{"formula": "Lu5SbTe5", "sg": "C2/m", "xc": "r²SCAN", "formation energy [eV/atom]": -1.42}